DFT results

In the lab, CrSi2 (P6222) shows a formation enthalpy of -80 kJ/mol (298 K). Calculations on CrSi2 in I4/mmm with DFT (r2SCAN) yield a ΔE_f of -0.27 eV per atom. With linear response in PBEsol, we obtain for MgHfSb in I4/mmm an electron-phonon coupling constant of 0.23. Calculations on YTiB4 in P6/mmm with DFT (r2SCAN) yield a D_calc of 4.90 g/cm³, a signed distance to the hull of all other phases (positive above) of 28 meV per atom, a cohesive energy of 6.44 eV per atom and a D(E_F) of 0.24 per eV per atom. With r²SCAN with the coupling to phonons, we obtain for A15 Ta3Sn a r2SCAN Sommerfeld coefficient of 48.09 mJ/(mol K²). With a calculation of effective masses (r²SCAN on HSE06's structure, without spin-orbit coupling), we obtain for trigonal BiAlTeO6 in #163 an average hole effective mass (r2SCAN) of 0.66 m0, an electron DOS mass of 0.50 m0, a minimum directional electron effective mass of 0.45 m0, a largest principal value of the conduction-band effective mass tensor of 0.69 m0, an interband spacing to the next-higher band at the electron band edge of 1.23 eV and a density of states effective mass of holes m_dh of 1.05 m0. With r²SCAN+rVV10, we obtain for orthorhombic BaPtSb2 in #63 a volume per atom of 27.8 Å3/atom. Calculations on rhombohedral CsMgH3 in #166 with DFT (r2SCAN) yield a ΔE_f of -0.34 eV per atom. Calculations on monoclinic Cu3MgS8 in #12 with DFT (r2SCAN) yield a ΔE_f of -0.38 eV per atom.